Calculated properties

We ran PBE0-D3(BJ)//ωB97X-D3(BJ) on the gas-phase dissociation AlHPh → AlPh + H (remark: not checked against measurements) and found that its bond dissociation energy at 0 K is 2.00 eV.
When Cl⁻ formation from gaseous TaCl4 by electron-induced ion-pair dissociation, leaving TaCl3⁺ is calculated with CCSD(T)//ωB97X-D3(BJ) (remark: not checked against measurements), the thermochemical threshold energy at 0 K is 8.33 eV.
When stepped Mo(110) with a single Mo adatom and a close-packed step having Si at every second edge position is calculated with transition-state theory on RPBE with r2SCAN+rVV10's prefactor (remark: the same calculation in r2SCAN+rVV10 missed its lab check on barriers; the adatom is metastable, as it's lower once it enters or rearranges the surface; the added element's arrangement is assumed), the rate per path of hopping on the terrace (25 °C) is 270 s⁻¹, the rate per path of hopping on the terrace (100 °C) is 26000 s⁻¹, the rate per path of hopping on the terrace (250 °C) is 4.7e+06 s⁻¹ and the rate per path of hopping on the terrace (400 °C) is 8.3e+07 s⁻¹.
When gaseous AlF2 (name: aluminium difluoride) is calculated with r2SCAN-D4//ωB97X-D3(BJ), the adiabatic ionization energy is 8.80 eV.
We ran r2SCAN+rVV10 on As on B's site in h-BN in P63/mmc and found that its distance from the As atom to its nearest neighbour, N (charge +2) is 1.70 Å, its displacement of the As atom from the lattice site (charge +2) is 0.83 Å, its distance from the As atom to its nearest neighbour, N (charge +1) is 1.76 Å, its displacement of the As atom from the lattice site (charge +1) is 0.76 Å, its distance from the As atom to its nearest neighbour, N (charge 0) is 1.81 Å and its displacement of the As atom from the lattice site (charge 0) is 0.76 Å.
We ran transition-state theory on r2SCAN+rVV10 on WF6 adsorbed on a full inhibitor layer of acetic acid (bound by AcOH + OH* → C2H3O2* + H2O; 3.4 per nm²) on a-SiO2 (4.1 OH/nm²) (1.45 nm² cell, gas at 10 Pa) (remark: not checked against measurements; one patch of a glass that a learned potential made; the slab has a lower form; with estimated vibrations) and found that its log10 of the equilibrium fractional coverage by the intact molecule, ignoring reactions (400 °C) is -9.1.
When an N atom (in C6H17HfN2O; bonded to 2 C and Hf; one of 2 alike) of the adsorbed product of the step O-Hf(NEtMe)3* + H2O → O-Hf(NEtMe)2(OH)* + HNEtMe (earlier: Hf(NEtMe)4 binds at O-H and loses NEtMe as HNEtMe) on hydroxylated (001) face of monoclinic-phase HfO2 bearing 7.6 bridging OH groups per square nanometer (coverage 0.95 per nm²) is calculated with HSE06 ΔSCF on r2SCAN+rVV10 geometries (remark: its lab check passed, but had no case like this; the product may have lower forms), the core-level N 1s binding energy (from the vacuum level of the adsorbate-free surface, calibrated to one measured line) is 402.32 eV.
We ran ωB97M-V//ωB97X-D3(BJ) on the gas-phase dissociation SiMe(NEt2) → Si(NEt2) + CH3 (remark: not checked against measurements) and found that its bond dissociation energy at 0 K is 3.16 eV.
We ran HISS on a defect pair of a vacant Al site and Y at the Al position (Va_Al–Y_Al) in wurtzite AlN (net spin 1 μB at charge -2 and 0 μB at charge -3, in a metastable form at charge -3) (remark: the carrier changes its orbital on the way; such barriers missed their lab check, and real ones can be far lower) and found that its classical capture barrier from the configuration-coordinate curves (electron capture at charge -2) is 2.43 eV, its Marcus capture barrier (electron capture at charge -2) is 0.87 eV and its Marcus capture barrier (hole capture at charge -3) is 1.00 eV.
We ran HSE06 on r2SCAN+rVV10 geometries on Sc,Ta-codoped polar orthorhombic HfO2 (Pca2₁) with 12.5% Sc and 12.5% Ta on the cation sites (stress-free, one quasi-random Hf24Sc4Ta4O64 cell) (remark: not checked against measurements) and found that its theoretical band gap (counting any defect levels) is 5.23 eV.
We ran scalar-relativistic MP2 on an isolated pair of neutral B and V atoms (lowest electronic state found, relative to the separate atoms) (remark: not checked against measurements) and found that its interaction energy (0.35 Å apart) is 732.4 eV, its interaction energy (0.4 Å apart) is 524.4 eV, its interaction energy (0.45 Å apart) is 388.2 eV, its interaction energy (0.5 Å apart) is 293.6 eV, its interaction energy (0.6 Å apart) is 169.1 eV and its interaction energy (0.7 Å apart) is 95.23 eV.
When the gas-phase dissociation OsOCl → OsCl + O is calculated with PBE0-D3(BJ)//ωB97X-D3(BJ) (remark: not checked against measurements), the bond dissociation energy at 0 K is 5.91 eV.
When orthorhombic Pca2_1 Hf0.5Zr0.5O2 doped with Ge on 6.25% of the cation sites, with uncompensated vacancies on 3.12% of the O sites (stress-free, one quasi-random Hf15Zr15Ge2O62 cell, single domain, axis 1 the long one and 3 along the polarization as counted from fluorite) is calculated with HSE06 (remark: not checked against measurements), the elastic constant C11 is 313 GPa, the elastic constant C22 is 359 GPa, the elastic constant C33 is 345 GPa, the elastic constant C23 is 110 GPa, the elastic constant C13 is 82 GPa and the elastic constant C12 is 111 GPa.
When S on As's site at the Ga core of the 90° Shockley partial in GaAs in F-43m (Burgers vector 1/6⟨112⟩, line along ⟨110⟩, glide plane (111), core structure: glide set, with the double-period reconstruction, one defect per 16.0 Å of line) is calculated with HSE06 on r2SCAN geometries (remark: the same calculation in r2SCAN missed its lab check in Si; includes the potential of a charged line, which depends on the cell), the binding energy to the dislocation (positive if they attract, Fermi level 0.45 eV above the valence band) is 0.61 eV and the binding energy to the dislocation (positive if they attract, Fermi level 1.19 eV above the valence band) is 0.61 eV.
When wurtzite AlN with 8.33% Gd on the cation sublattice ((0001) film at +1% biaxial strain, one quasi-random Al44Gd4N48 cell, uniform polarization reversal through the layered hexagonal structure) is calculated with r2SCAN (remark: the same calculation in r2SCAN+rVV10 missed its lab check; real films switch at far lower fields), the intrinsic coercive field from the path's steepest slope (forward) is 31.7 MV/cm and the intrinsic coercive field from the path's steepest slope (backward) is 31.6 MV/cm.
When C on S's site in free-standing monolayer GaS is calculated with rev-vdW-DF2 (remark: not checked against measurements), the formation energy when neutral (from graphite and α-S) is 4.22 eV.